compound & system & method & remark & harmonic wavenumber [cm-1] \\
\hline
amorphous SiO2 with 4.1 OH/nm² & band of the rock of CH3 bonded to C (mixed with the C-C stretch of CH2 bonded to C and Si; wag of CH2 bonded to C and Si; one mode per cell) at the reacting site after the step O-H* + Si(nPr)Cl3 → O-Si(nPr)Cl2* + HCl, 1.5 nm² supercell & rev-vdW-DF2 & such values missed their lab check in r2SCAN+rVV10; one small patch, and a learned potential made the glass; the product may have lower forms & 1051 \\